Simulation summary

| Formula | Space group | Theory | Result |
|---|---|---|---|
| rhombohedral SrSn2P2 | R-3m | HSE06 | computed band gap Eg 0.1 eV |
| rhombohedral Ag2TaVO6 | R3 | r2SCAN | net magnetization 0.0 Bohr magnetons per atom |